Calculated properties

crystal; space group; system; theory; remark; formation energy from the elements [eV atom⁻¹]
C4H4Br2; P-1, No. 2; -; MS-PBEl; doubtful: it includes the strain energy of another functional's geometry; 0.04
Sc2STe2; Cm, No. 8; -; optB88-vdW; doubtful: it includes the strain energy of another functional's geometry; -1.38
ZrTaCoSi2; I-4m2, No. 119; -; DFT-HSE06; doubtful: it includes the strain energy of another functional's geometry; -0.53
CdSnGePAs; P1, No. 1; -; optB86b-vdW; -; -0.03
MgFePdPt; Pmmm, No. 47; -; PET-OMat-S (machine-learned potential); -; -0.41
LaRh6Ge4; P-6m2, No. 187; -; DFT-r2SCAN; -; -0.79
RuCo3Ni2; Amm2, No. 38; -; DFT-r2SCAN; -; 0.07
Sr2HfNbO6; P4/mmm; -; r2SCAN+rVV10; doubtful: it includes the strain energy of another functional's geometry; -3.47
Ba2HfSTe2Se; Immm, No. 71; -; PET-MAD-S 1.6 (machine-learned potential); -; -1.98
SnPb4Se5; R-3m, No. 166; -; DFT-PBEsol; -; -0.52
MgY2O4; Cmce, No. 64; -; DFT-HSE06; -; -3.36
NbWMo2Te8; Pmm2, No. 25; -; MS0; doubtful: it includes the strain energy of another functional's geometry; -0.26
YSiGe; P-6m2, No. 187; P-6m2 configuration, 33% heteroatomic pairs; DFT-r2SCAN; -; -0.51
Hf2Pt6B; Fm-3m, No. 225; -; GAM; -; -0.66
Pd9AgBi2; P4/mmm; -; DFT-PBEsol; -; -0.19
Ta5Al2C3; R-3m, No. 166; -; PET-OMat-S (machine-learned potential); -; -0.58
W2Au; C2/m, No. 12; -; DFT-r2SCAN; -; 0.38
SbGa3P4; P3m1, No. 156; -; DFT-PBEsol; -; -0.13
Ni3Zn3Ga2; Pmmm, No. 47; -; DFT-r2SCAN; -; -0.22
Ti5Rh; C2/m, No. 12; -; DFT-PBEsol; -; -0.29
Au2CuSnTe4; I-42m, No. 121; -; DFT-PBEsol; -; -0.06
ordered Cs0.75Na0.25S; Immm, No. 71; -; SevenNet-l3i5 (machine-learned potential); -; -0.91
CaSnS2; P4/nmm; started as P21/m; vdW-DF-cx; -; -1.52
MgSc2SiSe6; R-3, No. 148; -; SevenNet-l3i5 (machine-learned potential); -; -1.11
Mn5Co6Si; Immm, No. 71; -; SOGGA11; doubtful: it includes the strain energy of another functional's geometry; -0.05
Co3PdTe8; C2/m, No. 12; -; OFR2; doubtful: it includes the strain energy of another functional's geometry; -0.27
Mg2LaSbO6; R3, No. 146; -; DFT-HSE06; -; -2.58
MnNi2Bi; P4/mmm; -; SOGGA11; doubtful: it includes the strain energy of another functional's geometry; 0.02
CoAl2; Fm-3m; -; RPA@r2SCAN; doubtful: it includes the strain energy of another functional's geometry; -0.21
Hf4Zn2Sn5; P2/m; -; DFT-r2SCAN; -; -0.17
ordered Mg0.2Hg0.8S; P3m1, No. 156; -; DFT-r2SCAN; doubtful; -0.48
In7GaN5As3; P3m1; -; revTPSS; doubtful: it includes the strain energy of another functional's geometry; 0.13